First-principles data

[B2GP-PLYP-D3(BJ)//ωB97X-D3(BJ)] gaseous Ti(SH)2, name: bis(sulfanyl)titanium (remark: not checked against measurements; spin-contaminated): E(neutral) − E(anion) with both at the neutral equilibrium geometry = 0.96 eV
[ωB97M-V//ωB97X-D3(BJ)] gaseous Rh(OMe), name: methoxorhodium (remark: not checked against measurements; spin-contaminated): E(neutral) − E(anion) with both at the neutral equilibrium geometry = 0.80 eV
[CCSD(T)//ωB97X-D3(BJ)] gaseous Al(CF3)Cl2, name: dichloro(trifluoromethyl)aluminium (remark: not checked against measurements): E(neutral) − E(anion) with both at the neutral equilibrium geometry = 0.15 eV, adiabatic EA = 1.65 eV, anion VDE = 2.83 eV
[CCSD(T)//ωB97X-D3(BJ)] gaseous GeBrI, name: bromoiodogermylene (remark: not checked against measurements; probably a little low, as the bonds to iodine come out too short): E(neutral) − E(anion) with both at the neutral equilibrium geometry = 1.51 eV, anion VDE = 1.89 eV
[B2GP-PLYP-D3(BJ)//ωB97X-D3(BJ)] gaseous VCl3(NHMe), name: trichloro(methylamido)vanadium (remark: not checked against measurements; spin-contaminated): E(neutral) − E(anion) with both at the neutral equilibrium geometry = 2.78 eV, adiabatic EA = 3.35 eV
[r²SCAN-D4//ωB97X-D3(BJ)] gaseous CoF(CO)2, name: dicarbonylfluorocobalt (remark: not checked against measurements; the double hybrid and the other functionals disagree): E(neutral) − E(anion) with both at the neutral equilibrium geometry = 1.55 eV
[ωB97M-V//ωB97X-D3(BJ)] gaseous Cr(CO)4, name: tetracarbonylchromium (remark: not checked against measurements): E(neutral) − E(anion) with both at the neutral equilibrium geometry = 1.31 eV, adiabatic EA = 1.51 eV, anion VDE = 1.76 eV
[B2GP-PLYP-D3(BJ)//ωB97X-D3(BJ)] gaseous PdBr, name: palladium monobromide (remark: not checked against measurements): E(neutral) − E(anion) with both at the neutral equilibrium geometry = 2.25 eV, adiabatic EA = 2.26 eV, anion VDE = 2.28 eV
[B2GP-PLYP-D3(BJ)//ωB97X-D3(BJ)] gaseous Fe(CO)4(OH2), name: aquatetracarbonyliron (remark: not checked against measurements; the double hybrid and the other functionals disagree; spin-contaminated): E(neutral) − E(anion) with both at the neutral equilibrium geometry = -1.42 eV, EA (adiabatic, anion made up of loosely associated fragments) = 0.82 eV
[B2GP-PLYP-D3(BJ)//ωB97X-D3(BJ)] gaseous TiF2, name: titanium difluoride (remark: not checked against measurements; spin-contaminated): E(neutral) − E(anion) with both at the neutral equilibrium geometry = 0.84 eV
[CCSD(T)//ωB97X-D3(BJ)] gaseous CoH(CO)3, name: tricarbonylhydridocobalt (remark: not checked against measurements): E(neutral) − E(anion) with both at the neutral equilibrium geometry = 1.00 eV
[B2GP-PLYP-D3(BJ)//ωB97X-D3(BJ)] gaseous HfCpMe, name: (cyclopentadienyl)(methyl)hafnium (remark: not checked against measurements; spin-contaminated): E(neutral) − E(anion) with both at the neutral equilibrium geometry = 0.38 eV, adiabatic EA = 0.42 eV, anion VDE = 0.42 eV
[B2GP-PLYP-D3(BJ)//ωB97X-D3(BJ)] gaseous Zr(OH)2, name: dihydroxozirconium (remark: not checked against measurements; a ground state's spin is unsure; spin-contaminated): E(neutral) − E(anion) with both at the neutral equilibrium geometry = 0.48 eV
[PBE0-D3(BJ)//ωB97X-D3(BJ)] gaseous CuF(vtms), name: fluoro(vinyltrimethylsilane)copper (remark: not checked against measurements): E(neutral) − E(anion) with both at the neutral equilibrium geometry = 0.12 eV, adiabatic EA = 0.60 eV, anion VDE = 1.06 eV
[PBE0-D3(BJ)//ωB97X-D3(BJ)] gaseous Fe(acac), name: (acetylacetonato)iron (remark: not checked against measurements; a ground state's spin is unsure; not a one-electron transition, so may not be a spectrum's first strong band): E(neutral) − E(anion) with both at the neutral equilibrium geometry = 0.46 eV
[CCSD(T)//ωB97X-D3(BJ)] gaseous TaI, name: tantalum monoiodide (remark: not checked against measurements; includes a large, rough spin-orbit shift; a ground state's spin is unsure; not a one-electron transition, so may not be a spectrum's first strong band; probably a little low, as the bonds to iodine come out too short): E(neutral) − E(anion) with both at the neutral equilibrium geometry = 1.77 eV